Calculated properties

Within r2SCAN meta-GGA, Hf(Ir) in Ir [Fm3̄m] (remark: not checked against measurements) is found to have a dissolution energy of Hf, referenced to bulk Hf of -2.66 eV.
titanium interstitial in amorphous Ti₄₂C₁₇N₄₁ (relaxed from the largest voids, site-averaged) was studied in RPBE on r2SCAN geometries (remark: not checked against measurements; a learned potential made the glass), where its dissolution energy relative to bulk Ti equals -1.69 eV.